Simulation summary

| compound | symmetry | method | remark | formation energy [eV per atom] |
|---|---|---|---|---|
| LiRuO3 | Pnma | r2SCAN+D3(BJ)-ATM | - | -1.4 |
| CoIn2Y2 | C2/m | PBEsol | - | -0.4 |
| ordered Zr0.5Ti0.5SeS | P2/m | rev-vdW-DF2 | - | -1.4 |
| IrRhV3 | Cmmm | r2SCAN | - | -0.3 |
| ordered PbSr0.5Ca0.5Te2 | P2/m | rev-vdW-DF2 | doubtful: it includes the strain energy of another functional's geometry | -1.0 |
| Al3CoNi2Zr3 | P-62m | PBEsol | - | -0.6 |
| AuC2Nb4Si | P-6m2 | MACE-MPA-0 (machine-learned potential) | - | -0.5 |
| Cd2PoS | I-42d | WC | - | -0.4 |
| RuPtZnAl | F-43m | TM | doubtful: it includes the strain energy of another functional's geometry | -0.6 |
| ScNbB3 | Cmcm | r2SCAN | - | -0.9 |
| Cu2GeSe3TeZn | Cm | r2SCAN | - | -0.4 |
| Ba2CaLaTe4 | P2/m | r2SCAN | - | -2.0 |